Calculated properties

Formula & Space group & Case & Functional & Result \\
\hline
chalcopyrite CdGeAs2 & I-42d, No. 122 & uniaxial [110] strain of -3% & MACE-MPA-0+D3(BJ) (machine-learned potential) & elastic strain energy 4.149 meV/atom; tension-positive uniaxial stress -1.751 GPa \\
L21 TiCu2Al & - & +0.8% (001) biaxial strain & EAM (force field) & elastic strain energy -0.224 meV/atom; avg. in-plane stress (+ = tension) -0.264 GPa \\
InGa2Al3As6 & P3m1, No. 156 & +4.5% (0001) biaxial strain, out-of-plane dimension fixed & PBEsol+D3(BJ) & elastic strain energy 46.45 meV/atom; avg. in-plane stress (+ = tension) 6.519 GPa \\
cubic Cu3N & - & uniaxial [111] strain of +1.5% & MACE-MPA-0 (machine-learned potential) & elastic strain energy 0.590 meV/atom; tension-positive uniaxial stress 0.950 GPa \\